DFT results

According to RPBE//rev-vdW-DF2, chlorine transfer from adsorbed SiCl3N(C(CH3)(NCH3))(CH3) to the Si-terminated (111) face of NiSi2 (forming SiCl2N(C(CH3)(NCH3))(CH3)* + Cl*) (remark: the saddle is mainly another motion than the bond's breaking) has an ETS − E(gas-phase reactant) of 1.36 eV.
According to transition-state theory on optB88-vdW//r²SCAN+rVV10, the reaction Ru(tmm)(CO)3 → Ru(tmm)(CO)2* + CO (Ru(tmm)(CO)3 = tricarbonyl(trimethylenemethane)ruthenium) at a full inhibitor layer of methanesulfonic acid (bound by MeSO3H + OH* → CH3SO3* + H2O; 3.4 per nm²) on amorphous SiO2 surface with an OH density of 4.1 nm⁻² (cell footprint 1.45 nm², gas pressure set to 10 Pa) (remark: not checked against measurements; from a constrained structure, not a true saddle; one patch of a glass that a learned potential made; the constraint may raise the top; the slab has a lower form; with estimated vibrations) has a log10 of the rate constant from the adsorbed state in s⁻¹ at 250 °C of -18.6.